{"formula": "C_i point defect near the interface of a-Al2O3 on a-InGaZn4O7", "case": "0.1 Å into the amorphous Al2O3 from interface 2, bonded to 2 O + 1 Zn at charge +3, bonded to 1 Ga + 1 O + 1 Zn at charge 0", "xc": "TASK", "remark": "one site in one model; shallow levels aren't counted; includes a wider rearrangement of the stack; a charge that is stable in HSE06 wasn't tried in r2SCAN; the defect moves or rebonds away from this site", "q for E_VBM ≤ E_F ≤ E_CBM in a-InGaZn4O7 [e]": 2}
{"formula": "B_i point defect near the interface of a-HfO2 on a-InGaZn4O7", "case": "1.3 Å into the amorphous InGaZn4O7 from interface 2, bonded to 4 O at charge +3", "xc": "HISS", "remark": "one site in one model; shallow levels aren't counted; includes a wider rearrangement of the stack", "q for E_VBM ≤ E_F ≤ E_CBM in a-InGaZn4O7 [e]": 3}